Calculated properties

In5GaTe8 in I-4 (+1.5% uniaxial strain along [001]) was studied in DFT-PBEsol, where its cell volume per atom equals 31.9 Å³/atom. RhNiSi3Ge in Pm, monoclinic was studied in DFT-PBEsol, where its cell volume per atom equals 14.5 Å³/atom.